Simulation summary

With optB88-vdW//rev-vdW-DF2, we obtain for C(ads) on Ir(211) predosed with O to 5.5 atoms per nm² (cell cross-section 1.09 nm^2) (remark: the same calculation in rev-vdW-DF2 missed its lab check on clean surfaces) a formation energy (against CH4(g) and H2(g)) of 1.58 eV and a change in adsorption energy from the clean surface (positive if weaker) of 0.26 eV.

Calculations on CH3CH(CH3)NCCH3 adsorbed on the (100) facet of NiAl with Al as the terminating layer with RPBE//rev-vdW-DF2 (remark: the same calculation in rev-vdW-DF2 missed its lab check) yield a formation energy (against CH4(g), NH3(g) and H2(g)) of 4.43 eV.

Calculations on oxygen vacancy in amorphous Ga–Sn–Zn–O (Ga:Sn:Zn = 1:2:4) (averaged over sites, EF = CBM, ½O2 reference) with DD-PBE0 (remark: a learned potential made the glass; not checked against measurements) yield a formation energy (charge +2) of 4.16 eV.

With optB88-vdW//rev-vdW-DF2, we obtain for CH3CHOH* on p-cymene-precovered Ru(0001) (0.6 cymene/nm²) (1.59 nm² cell, cymene: p-cymene) (remark: the same calculation in rev-vdW-DF2 missed its lab check on clean surfaces) a formation energy (against CH4(g), H2O(g) and H2(g)) of 1.28 eV.

With HISS, we obtain for an O vacancy near the interface of nitrided SiO2 on 4H-SiC(11-20) (2.6 Å into the amorphous SiO2 from interface 1, at a site bonded to 2 Si, Fermi level at the VBM of 4H-SiC, against O2 molecules) (remark: one site in one model; not checked against measurements) a formation energy (charge 0) of 5.62 eV.

Calculations on Al(N(CH3)2)3Cl adsorbed on Al/Cu-terminated η2-CuAl(001) (axes b < c < a) with rev-vdW-DF2 (remark: this method missed its lab check) yield a formation energy (against Al(s), CH4(g), NH3(g), HCl(g) and H2(g)) of -0.08 eV.

With DFT (r2SCAN), we obtain for oxygen interstitial near the interface between orthorhombic Hf0.5Zr0.5O2(100) and amorphous Al2O3 (4.4 Å into the amorphous Al2O3 from interface 1, bonded to 3 Al at charge 0, bonded to 3 Al at charge -2, Fermi level at the VBM of orthorhombic Hf0.5Zr0.5O2, against O2 molecules) (remark: one site in one model; a charge may be bound only by the small cell; its depth differs with its charge; not checked against measurements) a formation energy (charge -1) of 2.58 eV.

Calculations on O-vacancy defect in an a-In-Hf-O film composition of In:Hf = 5:1 (atomic) (averaged over sites, EF = CBM, ½O2 reference) with HSE06 (relaxed in HSE06) (remark: a learned potential made the glass; not checked against measurements; some of its traps are shallow in r2SCAN, and may ionise in a larger cell) yield a formation energy (charge 0) of 3.42 eV.

With hybrid DFT (HSE06), we obtain for self-trapped holes (a peroxide at charge +2) in amorphous Ga-Zn oxide (Ga:Zn = 2:1) (within a few Å of a VBM O site (initial bond lengths: O–Ga 1.82 Å, O–Zn 1.85 and 1.91 Å), EF = E_CBM, vs. defect-free film) (remark: a learned potential made the glass; not checked against measurements, and a related check on crystals missed; one site in one model) a formation energy (charge +2) of 4.70 eV.

With rev-vdW-DF2, we obtain for H adsorbed as a single atom on IrAl(110) with Al/Ir termination and 8.8 CH3 units per nm² preadsorbed (cell cross-section 1.02 nm^2) (remark: this method missed its lab check on clean surfaces) a formation energy (against H2(g)) of -0.36 eV and a change in adsorption energy from the clean surface (positive if weaker) of 0.26 eV.

Calculations on vacant O site near the junction of Si2N2O with the (001) surface of Si (0.3 Å into a-Si2N2O from interface 1, 2 Si neighbors (EF = E_VBM of Si, μ set by O2 molecules)) with DFT (r2SCAN) (remark: one site in one model; not converged with the cell's size; not checked against measurements) yield a formation energy (charge +2) of 5.30 eV.

Calculations on interstitial H near the interface of SiO2 on relaxed Si0.25Ge0.75(001) (1.0 Å into the amorphous SiO2 from interface 2, bonded to 1 Ge + 1 Si at charge +1, bonded to 1 Si at charge -1, Fermi level at the VBM of Si0.25Ge0.75, against H2 molecules) with hybrid DFT (HSE06) (remark: one site in one model; its depth differs with its charge; not checked against measurements) yield a formation energy (charge -1) of 1.94 eV.

With DD-PBE0, we obtain for self-trapped holes (a peroxide at charge +2) in amorphous Ga-Zn oxide (Ga:Zn = 1:5) (on atoms within a few Å of an O site at the top of the valence band, originally bonded to Ga at 1.89 Å, Zn at 2.02 Å, Zn at 2.08 Å, Zn at 2.16 Å, Fermi level at the conduction band minimum, against the perfect film) (remark: a learned potential made the glass; not checked against measurements, and a related check on crystals missed; a single hole may be bound too weakly; one site in one model; includes a lasting rearrangement of the glass; a lower form of another sort isn't counted) a formation energy (charge +1) of 2.87 eV.

With r²SCAN+rVV10//rev-vdW-DF2, we obtain for Si_ad on Pt(111) (remark: the same calculation in rev-vdW-DF2 missed its lab check) a formation energy (against SiH4(g) and H2(g)) of -1.94 eV.

With HSE06 (relaxed in HSE06), we obtain for an interstitial N2 molecule in amorphous In-Ga-Zn oxide (In:Ga:Zn = 5:1:6) (at a site beside a void where it rests at charge 0 as an N2 molecule, with N bonded to Zn at 2.49 Å, and N bonded to no metal, Fermi level at the conduction band minimum, against N2 gas) (remark: a learned potential made the glass; not checked against measurements; without dispersion; one site in one model) a formation energy (charge 0) of 0.91 eV.

With DFT (r2SCAN), we obtain for C substituting for Si close to the interface between Al2O3 and 4H-SiC(0001) (4.2 Å into the 4H-SiC from interface 1, the Si face, (0001), of 4H-SiC against Al2O3, at a site bonded to 4 C, Fermi level at the VBM of 4H-SiC, against graphite and Si) (remark: one site in one model; not checked against measurements) a formation energy (charge 0) of 3.85 eV.